DFT results

formula & space group & method & average volume per atom [Å^3/atom] \\
\hline
MgTi2C & R-3m & PET-OMat-S (machine-learned potential) & 15.4 \\